First-principles data

dissociative electron capture by gaseous ZnH(CF3) to give Zn(CF3)⁻ and atomic hydrogen; ωB97M-V//ωB97X-D3(BJ) (remark: not checked against measurements); thermochemical onset at 0 K: 1.59 eV
electron-induced heterolysis of gas-phase Pd(CO) into the Pd anion and the CO cation; CCSD(T)//ωB97X-D3(BJ) (remark: not checked against measurements); thermochemical onset at 0 K: 15.33 eV
the gas-phase ion-pair formation e⁻ + TaCl3(NMe2) → TaCl3⁺ + NMe2⁻ + e⁻; ωB97M-V//ωB97X-D3(BJ) (remark: not checked against measurements); thermochemical onset at 0 K: 10.92 eV
gas-phase dissociative ionization e⁻ + MgMe(OH) → MgMe⁺ + OH + 2 e⁻; ωB97M-V//ωB97X-D3(BJ) (remark: not checked against measurements); thermochemical onset at 0 K: 11.30 eV
the gas-phase dissociative electron attachment e⁻ + InCl2(OCH2CF3) → InCl(OCH2CF3) + Cl⁻; r²SCAN-D4//ωB97X-D3(BJ) (remark: not checked against measurements); thermochemical onset at 0 K: 0.11 eV
SnClBr + Br⁺ + 2e⁻ channel in the electron ionization of gas-phase SnClBr2; r²SCAN-D4//ωB97X-D3(BJ) (remark: not checked against measurements); thermochemical onset at 0 K: 13.40 eV
gas-phase EI fragmentation W(C6H6) + e⁻ → [C6H6]⁺ + W + 2e⁻; r²SCAN-D4//ωB97X-D3(BJ) (remark: not checked against measurements; a ground state's spin is unsure); thermochemical onset at 0 K: 10.79 eV
formation of the MoO2⁺/OH⁻ ion pair in electron collisions with free MoO2(OH) molecules; r²SCAN-D4//ωB97X-D3(BJ) (remark: not checked against measurements); thermochemical onset at 0 K: 11.89 eV
electron-impact fragmentation of RuHCl3 gas into the cation RuHCl2⁺ and the atomic anion Cl⁻; ωB97M-V//ωB97X-D3(BJ) (remark: not checked against measurements; a ground state's spin is unsure); thermochemical onset at 0 K: 8.55 eV
the gas-phase dissociative electron attachment e⁻ + GeCl4(NH3) → GeCl3(NH3) + Cl⁻; r²SCAN-D4//ωB97X-D3(BJ) (remark: not checked against measurements); thermochemical onset at 0 K: -0.31 eV
O⁻ production by DEA to gas-phase BOCl with BCl as the neutral fragment; PBE0-D3(BJ)//ωB97X-D3(BJ) (remark: not checked against measurements); thermochemical onset at 0 K: 6.88 eV
gas-phase dissociative ionization e⁻ + Hmmp → CH3OCHC(CH3)2OH + H⁺ + 2 e⁻, parent molecule: 1-methoxy-2-methyl-2-propanol; PBE0-D3(BJ)//ωB97X-D3(BJ); thermochemical onset at 0 K: 17.54 eV